{"formula": "gas-phase abstraction by Cl from the cobalt complex Co(tmeda)Cl₂, yielding Co(CH₃N(CH₂)CH₂CH₂N(CH₃)CH₃)Cl₂ and HCl", "case": "tmeda: tetramethylethylenediamine", "xc": "ωB97X-D3(BJ)", "remark": "spin-contaminated", "Hirshfeld charge on the Co in the first product [e]": 0.19}